Formula & Case & Method & Shortest bond length between an B atom of the adsorbate and an Ru atom of the surface [Å] \\
\hline
BH3 adsorbed on bare Ru(0001) & coverage 0.99 per nm², intact & vdW-DF2 & 2.23 \\